compound; space group; system; method; remark; result
tetragonal Al5AsP2Sb2; I-4m2; -; r²SCAN+SOC; -; E_form -0.48 eV per atom
Zn2SeTe; I-42d; -; r²SCAN+D3(BJ)+SOC; -; volume per atom 25.1 Å³ per atom
InGaAsSb; R3m; -; DFT-r2SCAN; -; volume per atom 28.8 Å³ per atom
orthorhombic Fe3Ge3HfRu3Ti2; Imm2; -; SevenNet-0 (machine-learned potential); -; volume per atom 13.7 Å³ per atom
trigonal Al2Bi2GaP; P3m1; -; DFT-HSE06; doubtful: it includes the strain energy of another functional's geometry; E_form -0.09 eV per atom
tetragonal Ba3Lu2S6; I4/mmm; -; MACE-MPA-0 (machine-learned potential); -; E_form -2.05 eV per atom
tetragonal BaMnSn; P4/nmm; -; DFT (LDA); -; largest local magnetic moment (spin contribution) 3.784 μ_B
MgZnCd5Te7; Cm; at 1 GPa; DFT-PBEsol; -; lowest zone-center optical phonon frequency (negative if imaginary) 22.37 1/cm
tetragonal NTaTi; P4/nmm; -; DFT (LDA); -; volume per atom 12.0 Å³ per atom
hexagonal AlGaTe2; P-6m2; -; DD-RSH-CAM; -; calculated direct gap E_g,dir 2.105 eV
trigonal S2SeTeZr2; P3m1; +1% biaxial strain in the (0001) plane; rVV10; -; "electronic density of states near the Fermi level (within about 0.2 eV) 0.280 states/eV per atom; strain energy per atom 1.732 meV atom⁻¹; ⟨σ_∥⟩ (tension positive) 1.011 GPa"
monoclinic GaInS2; P21/m; +2.4% biaxial strain in the (010) plane; MACE-MPA-0 (machine-learned potential); -; lowest zone-center optical phonon frequency (negative if imaginary) 22.77 1/cm
rhombohedral AlO6ScZn3; R3m; -; DSH; -; calculated direct gap E_g,dir 5.386 eV
trigonal Al3As4In3N2; P3m1; -; MACE-MPA-0 (machine-learned potential); without LO-TO splitting; maximum zone-center phonon frequency (no LO-TO splitting) 675 1/cm
Ba2SbNbO6; C2/m; -; DFT-r2SCAN; -; "calculated density 6.337 g/cm^3; mean nearest-neighbor separation 2.172 Å; lattice parameter a 10.38 Å; cell length b 5.989 Å; lattice constant c 6.048 Å; conventional-cell β 125.4 °"
monoclinic F2N2Zn; C2/m; at 0.5 GPa; PBEsol+D3; -; calculated bandgap 5.21 eV
defect chalcopyrite cadmium indium telluride; -; at 4 GPa; DFT-r2SCAN; -; volumetric strain -10.92 %
hexagonal dimolybdenum nitride; P63/mmc; -; PBEsol+DMFT; -; "maximum long-time d-shell magnetic moment in the paramagnetic phase 0.075 μ_B; largest instantaneous d-electron local moment 1.730 μ_B; quasi-particle mass in units of the bare band mass 1.135"
tetragonal Ga4GeO4; I-4; -; DFT-PBEsol; -; lowest zone-center optical phonon frequency (negative if imaginary) 108.4 1/cm
orthorhombic chromium monoboride; -; +0.75% shear strain between [001] and [010]; DFT-r2SCAN; -; lowest zone-center optical phonon frequency (negative if imaginary) 287.6 1/cm
cubic Al2RhRu; Fm-3m; -; DFT (LDA); -; "electronic density of states near the Fermi level (within about 0.2 eV) 0.290 states/eV per atom; mean Fermi velocity ⟨v_F⟩ 8.051 10⁵ m/s"
tetragonal BaGaPt; P4/nmm; -; vdW-DF-C09; -; calculated bandgap 0.00 eV
rhombohedral lutetium(III) selenide; R-3c; -; DFT-HSE06; -; volume per atom 27.4 Å³ per atom
monoclinic BiKLiRb; P21/m; -; HISS; -; "hole effective mass (harmonic mean over directions) 1.992 mₑ; G_VRH 7.41 GPa; aggregate Young's modulus Y (VRH) 18.71 GPa; highest phonon frequency at q = 0 for the cell used in the calculation 426.0 1/cm; mixing energy relative to Rb2LiBi and K2LiBi in the Cmcm structure 0.552 meV atom⁻¹; Poisson's ratio ν_H in the Hill approximation 0.262"